compound; symmetry; method; result
HfTi2CdC2; P63/mmc; r²SCAN; formation enthalpy -0.78 eV atom⁻¹
CoTiW2S6; No. 173; r2SCAN+rVV10; computed energy gap 0.00 eV
Ta3C2O2; No. 164; r2SCAN+rVV10; formation enthalpy -1.46 eV atom⁻¹
Sc2GaTiO5; Pm; r2SCAN+U; "calculated density 4.04 g/cm³; energy relative to competing phases 179 meV/atom; DOS at the Fermi level 0.15 per eV per atom"
ErRu3O9; No. 166; r²SCAN; "shear modulus μ 48 GPa; Young's modulus of elasticity 128 GPa"
Sc2B; No. 187; r²SCAN; "calculated density 3.25 g/cm³; energy relative to competing phases 15 meV/atom; crystal binding energy relative to isolated atoms 5.19 eV atom⁻¹; DOS at the Fermi level 0.56 per eV per atom"
Co6Pd3Se8; No. 166; r²SCAN; "shear modulus μ 23 GPa; Young's modulus of elasticity 62 GPa"
GaZr2MoN5; No. 1; r²SCAN; volume per atom 12.6 Å3/atom